First-principles data

Sr2IrPt3In4 (No. 115) was studied in vdW-DF-C09, where its atomic volume equals 22.7 Å3/atom.
Within r²SCAN, Cd3Zn2S5 (I-4m2) is found to have an atomic volume of 22.9 Å3/atom.
Sr2Zn3Al (No. 187) (+2% (11-20) biaxial strain) was studied in GGA-PBEsol, where its atomic volume equals 25.3 Å3/atom.
Within r²SCAN+D4, C5H5FBrN (No. 11) (pressurized to 1.5 GPa) is found to have an atomic volume of 10.9 Å3/atom.
Within r²SCAN, PtI2Br (C2/c) (+1% biaxial strain in the (001) plane) is found to have an atomic volume of 33.8 Å3/atom.
Within SCAN+rVV10, Zn2Ga2S2Se3 (P-3m1) is found to have an atomic volume of 21.0 Å3/atom.
Sr2Cu2SiGe3 (Amm2) was studied in GGA-PBEsol, where its atomic volume equals 19.8 Å3/atom.
WBi2 (I4/mcm) was studied in rev-vdW-DF2, where its atomic volume equals 25.0 Å3/atom.
Within WC, BaLaO6I (P312) is found to have an atomic volume of 18.1 Å3/atom.
Within SevenNet-l3i5 (machine-learned potential), TiV2NbO8 (No. 10) (pressurized to 5 GPa) is found to have an atomic volume of 10.8 Å3/atom.
Within Stillinger-Weber (force field), ordered Zn0.25Hg0.75S0.25Te0.75 (No. 25) is found to have an atomic volume of 29.7 Å3/atom.
HgMg4S5 (I-4) was studied in optB88-vdW, where its atomic volume equals 23.7 Å3/atom.
Within r²SCAN, ordered Cd0.875Zn0.125Se0.125Te0.875 (No. 160) is found to have an atomic volume of 33.6 Å3/atom.
Within GGA-PBEsol, WHf2Si2C5 (No. 160) is found to have an atomic volume of 12.9 Å3/atom.
ordered Cd2Se0.5S0.5Po (No. 5) was studied in HSE, where its atomic volume equals 32.3 Å3/atom.
Within GGA-PBEsol, Ni3Pt4Cu (P4/mmm) is found to have an atomic volume of 13.0 Å3/atom.